orthorhombic ordered Sr1.5Ca0.5Sb (space group Immm, no. 71), Sb-121 Moessbauer spectrometry
functional: r2SCAN+rVV10
Sb isomer shift relative to InSb: 1.50 mm/s
quadrupolar coupling constant at the Sb nucleus: -1.55 mm/s
EFG V_zz (Sb): 3.53 ×10²¹ V/m²
quadrupole asymmetry parameter for antimony: 0.53

tetragonal NiIrSbO6 (space group P4_2nm, no. 102), Sb-121 Moessbauer spectrometry
functional: r2SCAN
Sb isomer shift relative to InSb: 6.72 mm/s
quadrupolar coupling constant at the Sb nucleus: -3.34 mm/s
EFG V_zz (Sb): 7.61 ×10²¹ V/m²
quadrupole asymmetry parameter for antimony: 0.29